DFT results

Ti3SiC2 [P6_3/mmc], K diffusing by the vacancy mechanism, Si-site substitutional–vacancy pair, vacancy also on the Si site
functional: r²SCAN
Bader charge on K in the most stable configuration: 0.45 e
K magnetic moment in the lowest-energy configuration: 0 μB
relaxation volume in the lowest-energy state: 11.6 Å3
shortest K–Ti interatomic distance in the most stable configuration: 2.81 angstrom
shortest K–Si interatomic distance in the most stable configuration: 3.12 angstrom
shortest K–C interatomic distance in the most stable configuration: 3.58 angstrom

CoSi2 [Fm-3m], K substitutional on Co
functional: r²SCAN
Bader charge on K: 0.55 e
local magnetic moment on K: 0 μB
relaxation volume: 28.1 Å3
shortest K-Si interatomic distance: 2.80 angstrom

K-for-Ta substitution in amorphous TaB2, averaged over sites
functional: r²SCAN
remark: a learned potential made the glass
Bader charge of K: 0.54 e
atomic volume of K from Bader analysis: 12.1 Å3
K magnetic moment: 0 μB
dNN of K: 2.43 angstrom

one K atom on suspended single-layer 1H-MoTe2 containing one Mo vacancy, at the site where it adsorbs
functional: r2SCAN+rVV10
Bader charge of K: 0.87 e
K magnetic moment (Hirshfeld): 0.02 μB
net spin moment: 5 μB
nearest-neighbor K–Te distance: 3.41 angstrom